Computed values

When Si3Ge (P-4m2) with Tl on 12.5% of the Ge sites (1.5×10²¹ cm⁻³) (ordered alloy, periodic array of neutral dopants, at the undoped r2SCAN lattice, no spin-orbit coupling) is calculated with LAK on r2SCAN geometries (remark: not checked against measurements; the band is ill-defined at some k-points), the Bloch spectral weight of the unfolded band at the Fermi level EF is 62 %, the Tl-derived fraction of the band at the Fermi level EF is 14 % and the fraction of the band on the replaced host atom prior to doping, at the Fermi surface is 4.2 %.
We ran HSE06 on r2SCAN geometries on Zn-doped Ge (Fd-3m, 3.12 at.% substitutional Zn, 1.4×10²¹ cm⁻³) (periodically repeated neutral dopants, lattice constants fixed at the undoped r2SCAN values, no SOC, L-point conduction band edge) (remark: not checked against measurements) and found that its Bloch spectral weight of the unfolded band at the Fermi level EF is 66 %, its Zn-derived fraction of the band at the Fermi level EF is 4.2 % and its fraction of the band on the replaced host atom prior to doping, at the Fermi surface is 3.1 %.